Calculated properties

formula, system, theory, remark, result
gaseous InH3(CO), name: carbonyltrihydridoindium, G0W0@ωB97X-D3(BJ)//ωB97X-D3(BJ), not checked against measurements, "binding energy of occupied level 2 (counted from the highest, with levels of like energy grouped) 13.5 eV; binding energy of occupied level 3 (counted from the highest, with levels of like energy grouped) 16.2 eV; binding energy of occupied level 4 (counted from the highest, with levels of like energy grouped) 17.9 eV; binding energy of occupied level 5 (counted from the highest, with levels of like energy grouped) 20.7 eV; binding energy of occupied level 6 (counted from the highest, with levels of like energy grouped) 24.2 eV; binding energy of occupied level 7 (counted from the highest, with levels of like energy grouped) 36.9 eV"
gaseous ZnEt2(thf), name: diethyl(tetrahydrofuran)zinc, G0W0@ωB97X-D3(BJ)//ωB97X-D3(BJ), not checked against measurements, "binding energy of occupied level 2 (counted from the highest, with levels of like energy grouped) 9.6 eV; binding energy of occupied level 3 (counted from the highest, with levels of like energy grouped) 10.8 eV; binding energy of occupied level 4 (counted from the highest, with levels of like energy grouped) 11.7 eV; binding energy of occupied level 5 (counted from the highest, with levels of like energy grouped) 12.2 eV; binding energy of occupied level 6 (counted from the highest, with levels of like energy grouped) 12.4 eV; binding energy of occupied level 7 (counted from the highest, with levels of like energy grouped) 12.5 eV"
gaseous ZnCl(NC4H8), name: chloro(pyrrolidino)zinc, G0W0@ωB97X-D3(BJ)//ωB97X-D3(BJ), not checked against measurements, "binding energy of occupied level 2 (counted from the highest, with levels of like energy grouped) 11.5 eV; binding energy of occupied level 3 (counted from the highest, with levels of like energy grouped) 11.5 eV; binding energy of occupied level 4 (counted from the highest, with levels of like energy grouped) 11.8 eV; binding energy of occupied level 5 (counted from the highest, with levels of like energy grouped) 12.3 eV; binding energy of occupied level 6 (counted from the highest, with levels of like energy grouped) 13.0 eV; binding energy of occupied level 7 (counted from the highest, with levels of like energy grouped) 13.2 eV"
gaseous Sb2, name: diantimony, G0W0@ωB97X-D3(BJ)//ωB97X-D3(BJ), not checked against measurements, "binding energy of occupied level 2 (counted from the highest, with levels of like energy grouped) 9.1 eV; binding energy of occupied level 3 (counted from the highest, with levels of like energy grouped) 14.1 eV; binding energy of occupied level 4 (counted from the highest, with levels of like energy grouped) 18.1 eV"
gaseous GaMe2Et, name: ethyldimethylgallium, G0W0@ωB97X-D3(BJ)//ωB97X-D3(BJ), not checked against measurements, "binding energy of occupied level 2 (counted from the highest, with levels of like energy grouped) 9.8 eV; binding energy of occupied level 3 (counted from the highest, with levels of like energy grouped) 12.4 eV; binding energy of occupied level 4 (counted from the highest, with levels of like energy grouped) 12.7 eV; binding energy of occupied level 5 (counted from the highest, with levels of like energy grouped) 13.4 eV; binding energy of occupied level 6 (counted from the highest, with levels of like energy grouped) 13.8 eV; binding energy of occupied level 7 (counted from the highest, with levels of like energy grouped) 14.7 eV"
gaseous InH2Br, name: bromodihydridoindium, G0W0@ωB97X-D3(BJ)//ωB97X-D3(BJ), not checked against measurements, "binding energy of occupied level 2 (counted from the highest, with levels of like energy grouped) 10.6 eV; binding energy of occupied level 3 (counted from the highest, with levels of like energy grouped) 11.2 eV; binding energy of occupied level 4 (counted from the highest, with levels of like energy grouped) 11.8 eV; binding energy of occupied level 5 (counted from the highest, with levels of like energy grouped) 14.9 eV; binding energy of occupied level 6 (counted from the highest, with levels of like energy grouped) 23.3 eV; binding energy of occupied level 7 (counted from the highest, with levels of like energy grouped) 25.4 eV"
gaseous GaH2Et, name: ethyldihydridogallium, G0W0@ωB97X-D3(BJ)//ωB97X-D3(BJ), not checked against measurements, "binding energy of occupied level 2 (counted from the highest, with levels of like energy grouped) 10.9 eV; binding energy of occupied level 3 (counted from the highest, with levels of like energy grouped) 12.7 eV; binding energy of occupied level 4 (counted from the highest, with levels of like energy grouped) 13.1 eV; binding energy of occupied level 5 (counted from the highest, with levels of like energy grouped) 14.2 eV; binding energy of occupied level 6 (counted from the highest, with levels of like energy grouped) 15.3 eV; binding energy of occupied level 7 (counted from the highest, with levels of like energy grouped) 15.4 eV"
gaseous TeO2, name: tellurium dioxide, G0W0@ωB97X-D3(BJ)//ωB97X-D3(BJ), not checked against measurements, "binding energy of occupied level 2 (counted from the highest, with levels of like energy grouped) 11.3 eV; binding energy of occupied level 3 (counted from the highest, with levels of like energy grouped) 13.4 eV; binding energy of occupied level 4 (counted from the highest, with levels of like energy grouped) 13.7 eV; binding energy of occupied level 5 (counted from the highest, with levels of like energy grouped) 13.8 eV; binding energy of occupied level 6 (counted from the highest, with levels of like energy grouped) 19.3 eV; binding energy of occupied level 7 (counted from the highest, with levels of like energy grouped) 28.7 eV"
gaseous AlH2(iBu), name: dihydrido(isobutyl)aluminium, G0W0@ωB97X-D3(BJ)//ωB97X-D3(BJ), not checked against measurements, "binding energy of occupied level 2 (counted from the highest, with levels of like energy grouped) 11.0 eV; binding energy of occupied level 3 (counted from the highest, with levels of like energy grouped) 11.9 eV; binding energy of occupied level 4 (counted from the highest, with levels of like energy grouped) 12.5 eV; binding energy of occupied level 5 (counted from the highest, with levels of like energy grouped) 13.1 eV; binding energy of occupied level 6 (counted from the highest, with levels of like energy grouped) 13.8 eV; binding energy of occupied level 7 (counted from the highest, with levels of like energy grouped) 14.0 eV"
gaseous Te(SiMe3)F, name: fluoro(trimethylsilyl)tellurium, G0W0@ωB97X-D3(BJ)//ωB97X-D3(BJ), not checked against measurements, "binding energy of occupied level 2 (counted from the highest, with levels of like energy grouped) 9.8 eV; binding energy of occupied level 3 (counted from the highest, with levels of like energy grouped) 11.5 eV; binding energy of occupied level 4 (counted from the highest, with levels of like energy grouped) 13.9 eV; binding energy of occupied level 5 (counted from the highest, with levels of like energy grouped) 14.0 eV; binding energy of occupied level 6 (counted from the highest, with levels of like energy grouped) 14.0 eV; binding energy of occupied level 7 (counted from the highest, with levels of like energy grouped) 14.3 eV"
gaseous InMe2Et, name: ethyldimethylindium, G0W0@ωB97X-D3(BJ)//ωB97X-D3(BJ), not checked against measurements, "binding energy of occupied level 2 (counted from the highest, with levels of like energy grouped) 9.2 eV; binding energy of occupied level 3 (counted from the highest, with levels of like energy grouped) 12.4 eV; binding energy of occupied level 4 (counted from the highest, with levels of like energy grouped) 12.8 eV; binding energy of occupied level 5 (counted from the highest, with levels of like energy grouped) 13.6 eV; binding energy of occupied level 6 (counted from the highest, with levels of like energy grouped) 14.5 eV; binding energy of occupied level 7 (counted from the highest, with levels of like energy grouped) 14.9 eV"
gaseous SnCl4(NHMe2), name: tetrachloro(dimethylamine)tin, G0W0@ωB97X-D3(BJ)//ωB97X-D3(BJ), not checked against measurements, "binding energy of occupied level 2 (counted from the highest, with levels of like energy grouped) 11.3 eV; binding energy of occupied level 3 (counted from the highest, with levels of like energy grouped) 11.6 eV; binding energy of occupied level 4 (counted from the highest, with levels of like energy grouped) 11.9 eV; binding energy of occupied level 5 (counted from the highest, with levels of like energy grouped) 12.1 eV; binding energy of occupied level 6 (counted from the highest, with levels of like energy grouped) 13.4 eV; binding energy of occupied level 7 (counted from the highest, with levels of like energy grouped) 13.6 eV"
gaseous InBr3, name: indium tribromide, G0W0@ωB97X-D3(BJ)//ωB97X-D3(BJ), not checked against measurements, "binding energy of occupied level 2 (counted from the highest, with levels of like energy grouped) 11.1 eV; binding energy of occupied level 3 (counted from the highest, with levels of like energy grouped) 11.7 eV; binding energy of occupied level 4 (counted from the highest, with levels of like energy grouped) 12.4 eV; binding energy of occupied level 5 (counted from the highest, with levels of like energy grouped) 14.9 eV; binding energy of occupied level 6 (counted from the highest, with levels of like energy grouped) 23.9 eV; binding energy of occupied level 7 (counted from the highest, with levels of like energy grouped) 24.4 eV"
gaseous SrS, name: strontium monosulfide, G0W0@ωB97X-D3(BJ)//ωB97X-D3(BJ), not checked against measurements, "binding energy of occupied level 2 (counted from the highest, with levels of like energy grouped) 6.4 eV; binding energy of occupied level 3 (counted from the highest, with levels of like energy grouped) 16.2 eV"
gaseous Sb(vinyl)Cl2, name: dichloro(vinyl)antimony, G0W0@ωB97X-D3(BJ)//ωB97X-D3(BJ), not checked against measurements, "binding energy of occupied level 2 (counted from the highest, with levels of like energy grouped) 10.9 eV; binding energy of occupied level 3 (counted from the highest, with levels of like energy grouped) 11.4 eV; binding energy of occupied level 4 (counted from the highest, with levels of like energy grouped) 11.8 eV; binding energy of occupied level 5 (counted from the highest, with levels of like energy grouped) 12.4 eV; binding energy of occupied level 6 (counted from the highest, with levels of like energy grouped) 12.8 eV; binding energy of occupied level 7 (counted from the highest, with levels of like energy grouped) 13.5 eV"
gaseous AlH2(hmds), name: (bis(trimethylsilyl)amido)dihydridoaluminium, G0W0@ωB97X-D3(BJ)//ωB97X-D3(BJ), not checked against measurements, "binding energy of occupied level 2 (counted from the highest, with levels of like energy grouped) 10.4 eV; binding energy of occupied level 3 (counted from the highest, with levels of like energy grouped) 10.8 eV; binding energy of occupied level 4 (counted from the highest, with levels of like energy grouped) 10.9 eV; binding energy of occupied level 5 (counted from the highest, with levels of like energy grouped) 10.9 eV; binding energy of occupied level 6 (counted from the highest, with levels of like energy grouped) 11.7 eV; binding energy of occupied level 7 (counted from the highest, with levels of like energy grouped) 12.0 eV"